hybrid DFT (HSE06) run on Lu1 Se2 in C2/m, temperature: 300 finished: largest principal value of the lattice thermal conductivity tensor at 300 K (HSE06, phonon BTE) = 5.41 W/mK, isotropic average of κ_l at 300 K in the absence of isotopic disorder (HSE06 Boltzmann transport calculation) = 3.89 W/mK, proportion of heat-carrying phonon scattering due to 4-phonon interactions at 300 K (Peierls-Boltzmann equation, HSE06 hybrid functional) = 13.7 %, phonon mean free path at 50% cumulative lattice thermal conductivity at 300 K (BTE, HSE06) = 25.4 nm, lattice thermal conductivity along the a axis at 300 K from the Boltzmann transport equation with HSE06 = 1.42 W/mK, κ_lat along the b axis at 300 K from the phonon Boltzmann equation in HSE06 = 5.41 W/mK
hybrid DFT (HSE06) run on Ni3 Sb4 Zr3 in I-43d finished: largest principal value of the lattice thermal conductivity tensor at 300 K (HSE06, phonon BTE) = 4.52 W/mK